Simulation summary

| formula | symmetry | case | theory | remark | result |
|---|---|---|---|---|---|
| interstitial H near the interface of orthorhombic Hf0.5Zr0.5O2(100) on amorphous Al2O3 | - | 0.9 Å into the orthorhombic Hf0.5Zr0.5O2 from interface 2, bonded to 1 O at charge +1, bonded to 1 Al + 1 Hf + 1 Zr at charge -1 | TASK | one site in one model; the H stays a proton, with its electrons on the stack's own atoms; the same calculation in HSE06 missed its lab check | effective correlation energy U_eff at charge state 0 -3.70 eV |
| vacancy of In beside an adatom of H in free-standing monolayer InSe | - | - | rev-vdW-DF2 | a lower state was found; such values missed their lab check | (2+/0) charge transition level above the VBM -0.17 eV; (2+/0) charge transition level below the CBM 1.63 eV; absolute (+2/0) transition level (vacuum level = 0) -6.32 eV |
| a-InGaZnO (In:Ga:Zn = 2:3:1) | - | In atom (bonded to 5 O; 3.10 Å from the defect) at interstitial H (charge +1; as a hydroxyl; nearest metals Ga at 2.5 Å, In at 2.6 Å, In at 2.8 Å, In at 2.8 Å and In at 3.1 Å) | HSE06 on r²SCAN geometries | such values missed their lab check, which had only other elements; a learned potential made the glass | ¹¹⁵In quadrupolar coupling constant C_Q -206 MHz |
| rutile (titanium(IV) oxide) | - | Fe_{Ti} | DFT-HSE06 | this method missed its lab check on levels | 300 K emission peak width (FWHM) for capture of a VBM hole by the -2 charge state 0.63 eV |
| O vacancy with added 2 H near the interface of La-doped HfO2/SiO2 on Si(001) | - | first SiO2/HfO2 interface (no. 2), 0.2 Å into the amorphous HfO2 | HISS | one site in one model; includes a wider rearrangement of the stack; a lower structure may be missing; not checked against measurements | passivation energy gain relative to 2 free H atoms (positive = bound), for charge +2 both with and without the added atoms 4.15 eV; E_bind (positive = bound) referenced to 2 H atoms in vacuum, EF = (E_VBM + E_CBM)/2 of Si 4.15 eV; Eb relative to 2 isolated H atoms (Eb > 0 if bound), EF at the conduction band minimum of Si 4.56 eV |
| an extra O atom in amorphous Ir45Ta55 | - | in one cell, at the most stable site, with nearby atoms Ta 2.10, Ta 2.12, Ta 2.16, Ta 2.23, Ta 2.50 Å away, without zero-point energy | PBEsol on rescaled r²SCAN geometries | not checked against measurements; the glass itself settled at a site, which makes this unsure; a most stable site has a host atom moved to another place, and a lower one may have been missed; a learned potential made the glass | lowest site solution energy per atom referenced to gaseous O2 in its triplet state -4.12 eV |
| Si–Si bond scission in SiH2(OH)-SiH3 (Si cluster model) by aqueous F⁻ in the presence of NH4⁺ | - | with 3 extra water molecules treated explicitly, 1 mol L⁻¹ preassembled etchant, via an associative pathway | r²SCAN-D4/SMD//B3LYP-D4 | this method missed its lab check | Gibbs free energy barrier at 25 °C (largest rise from the reactants or any preceding minimum) 57.0 kJ/mol; log10 of the Eyring rate constant per bond (s⁻¹) at 25 °C and 1 M preassociated etchant 2.8 |
| InGaZnO4 | P2/m | N on O's site next to N on O's site, Ga and Zn ordered in rows, charge -1, spin 1/2, on the O site with 2 Ga and 2 Zn at a mean 2.03 Å and the O site with 2 Ga and 2 Zn at a mean 2.03 Å, about C1 symmetry, nucleus: N with 2 Ga at 1.91 to 1.94 Å and 1 Zn at 1.98 Å, part of the defect and with the most spin | r²SCAN on HSE06 geometries | - | e²Qq/h (¹⁴N) 4.21 MHz; site spin magnetisation (Voronoi-cell integration) 0.807 electrons |
| adsorbed CHCF on Ir(100) | - | - | rev-vdW-DF2 | - | ΔE_ZPE,ads 0.06 eV; Bader charge on the adsorbate (net) -0.41 e; work function change upon adsorption at one adsorbate per 1.19 nm² -0.06 eV; highest unscaled harmonic adsorbate frequency ω_max 3004 cm⁻¹ |
| boron nitride (BN) | F-43m | (C_{B} + Mg_{B}) complex, charge -1, spin 1/2, about C1 symmetry, nucleus: N with 1 C at 1.40 Å, 2 B at 1.50 to 1.54 Å and 1 Mg at 1.84 Å, 1.4 Å from the atom with the most spin | DD-PBE0 on HSE06 geometries | this charge is never the stable one | a_iso(¹⁴N) -7.15 MHz; axial part b of the ¹⁴N hyperfine interaction (A∥ = a_iso + 2b) 1.18 MHz; e²Qq/h (¹⁴N) -4.41 MHz; site spin magnetisation (Voronoi-cell integration) 0.013 electrons |
| Al(CH3)2Cl on the Al/Co-terminated (110) surface of CoAl at an initial Cl coverage of 6.6 atoms nm⁻² | - | A = 0.91 nm² | RPBE//rev-vdW-DF2 | the same calculation in rev-vdW-DF2 missed its lab check on clean surfaces; an adsorbed state may be short-lived | surface binding energy of the adsorbate, Eb (negative if bound) 1.20 eV |
| quartz (silicon(IV) oxide) | P3_221 | (P_{Si} + S_{O}) complex, charge 0, spin 1/2, about C1 symmetry, nucleus: S with 1 Si at 2.06 Å and 1 P at 2.23 Å, part of the defect, 2.23 Å from the atom with the most spin | PBEsol on HSE06 geometries | this charge is never the stable one; the isotropic part lacks core polarization | ³³S Fermi contact hyperfine coupling 33.9 MHz; ³³S anisotropic hf interaction constant b (A_parallel = a_iso + 2b) 36.7 MHz |
| ZrSi2 | Cmcm | C trapped at a vacancy of Si, the lowest of the inequivalent Si sites | r²SCAN+rVV10 on rescaled r²SCAN geometries | not checked against measurements | common logarithm of the vacancy content per matrix atom that puts half of the C in C–vacancy complexes at 100 °C -23.9; common logarithm of the vacancy content per matrix atom that puts half of the C in C–vacancy complexes at 400 °C -13.8; common logarithm of the vacancy content per matrix atom that puts half of the C in C–vacancy complexes at 800 °C -9.0 |
| gallium mononitride (GaN) | - | (Fe_{Ga} + Li_{Ga}) complex, q = +1, S = 3, approx. Cs point group | r²SCAN on HSE06 geometries | may be spin-contaminated | spin population summed over all Fe atoms 3.49 electrons; spin population summed over all Ga atoms 0.09 electrons; spin population summed over all Li atoms 0.06 electrons; spin population summed over all N atoms 2.36 electrons |
| non-crystalline In-Zn oxide of metal composition In:Zn = 2:1 | - | In atom (bonded to 6 O at 2.13 to 2.32 Å), sample 6, generated by quenching, no defect introduced | r²SCAN with semicore states | such values missed their lab check, which had only other elements; a learned potential made the glass | ¹¹⁵In quadrupolar coupling constant C_Q -179 MHz |
| non-crystalline In-Ga oxide of metal composition In:Ga = 3:1 | - | O atom (neighbours Ga at 1.86 Å (which has 4 O), In at 2.05 Å (4 O), In at 2.37 Å (6 O); 2.42 Å from the defect) at an O vacancy (charge 0; the missing O was bonded to 2 In and 1 Ga; nearest metals In at 1.6 Å, Ga at 1.6 Å, In at 2.3 Å, In at 3.2 Å and Ga at 3.5 Å) | LAK with a full core hole on r²SCAN geometries | such values missed their lab check; a learned potential made the glass | O K-edge NEXAFS onset shift referenced to the same atom without the defect -0.64 eV; O K-edge XANES centroid shift (same atom, with defect minus without) -0.05 eV |
| non-crystalline Ga-Zn oxide of metal composition Ga:Zn = 5:1 | - | Ga atom (bonded to 4 O; 3.86 Å from the defect) at interstitial H (charge +1; as a hydroxyl; nearest metals Ga at 2.3 Å, Ga at 2.4 Å, Ga at 2.5 Å, Ga at 2.6 Å and Ga at 3.4 Å) | LAK on r²SCAN geometries | such values missed their lab check; a learned potential made the glass; includes a lasting rearrangement of the glass | ⁷¹Ga NMR quadrupolar coupling parameter C_Q 21.7 MHz |
| hafnium(III) nitride (HfN) | Fm-3m | F randomly substituted for N, N-site fraction 6%, overall site fraction 2.9/100, no phonons, direction-averaged | r²SCAN + Kubo-Greenwood on PBEsol geometries | - | residual (zero-temperature) resistivity 29.1 μΩ cm; concentration-normalised residual resistivity of the defects 10 μΩ cm per % of sites |
| F-covered bixbyite Y2O3(111) with 3.1 F atoms per nm² | - | reaction Y* + 3 F* + TMEDA(g) → Y vacancy + YF3(TMEDA)(g) (TMEDA = tetramethylethylenediamine) at a top Y atom (originally bonded to 3 O and 3 F), cell area 1.94 nm² | r²SCAN+rVV10 | not checked against measurements | overall reaction energy per removed atom 6.41 eV |
| NH2/NH-terminated β-Si3N4(0001) with 6.0 NH2 nm⁻² and 6.0 NH nm⁻² | - | Sn atom (in a molecule with no bond to the surface; bonded to 4 N) of intact adsorbed Sn(NMe2)4, surface concentration Γ = 0.67 nm⁻² | r²SCAN ΔSCF on r²SCAN+rVV10 geometries | not checked against measurements | chemical shift of the Sn 3d5/2 binding energy relative to Sn bonded to 4 N in gaseous Sn(NMe2)4 -0.39 eV; initial-state part of the Sn 3d5/2 shift (relative to Sn bonded to 4 N in gaseous Sn(NMe2)4) 0.35 eV; final-state (screening) part of the Sn 3d5/2 shift (relative to Sn bonded to 4 N in gaseous Sn(NMe2)4) -0.74 eV |
| adsorbate-free Mo (110) facet | - | C atom (bonded to H, 2 C and Hf; one of 7 alike) of intact adsorbed Hf(MeCp)2Me(OMe), surface concentration Γ = 0.65 nm⁻² | r²SCAN on r²SCAN+rVV10 geometries | partly dissociated, with a bond stretched by over 18%; at best metastable, as a reacted form is lower | net Bader charge of the carbon atom in the ground state -0.20 e; atoms-in-molecules (AIM) charge on C with the core vacancy present and its charge counted -1.32 e; Bader electron gain ΔN of the adsorbate in response to core ionization (overestimates the transferred charge) 0.80; range (max − min) of C 1s shifts over like atoms in the initial-state approximation 0.29 eV |
| the reaction Co(tmeda)Cl2* + SiCl3* → Co(tmeda)Cl* + SiCl4* on Si-terminated CoSi2(111) | - | tmeda: tetramethylethylenediamine | r²SCAN+rVV10//rev-vdW-DF2 | the same calculation in rev-vdW-DF2 missed its lab check; close to its periodic image, so may depend on the cell's size; further bonds break past the saddle; the top lies below the separated reactants or products | barrier height from the separately adsorbed reactants 0.41 eV |
| freestanding polar orthorhombic (Pmn2_1) HfO2 (011) slab with 5 cation layers | - | indexed in a 3.4 × 5.1 × 3.8 Å basis, double-sided replacement of oxygen with NH, 2 per side per 43 Å² cell | r²SCAN on r²SCAN+rVV10 geometries | not checked against measurements | E_rel of the parent crystal (reference: bulk monoclinic P21/c) 125.0 meV per cation |
| a-InGaZnO (In:Ga:Zn = 5:1:3) | - | In atom (bonded to 5 O; 2.81 Å from the defect) at interstitial H (charge -1; as a hydroxyl; nearest metals Zn at 2.5 Å, Zn at 2.8 Å, In at 2.8 Å, In at 2.8 Å and Zn at 2.8 Å) | LAK on r²SCAN geometries | such values missed their lab check, which had only other elements; a learned potential made the glass; it may ionize in a larger cell; metals trap two of the electrons, and in HSE06 such forms are almost never as stable as charge +1; includes a lasting rearrangement of the glass | ¹¹⁵In quadrupolar coupling constant C_Q -249 MHz |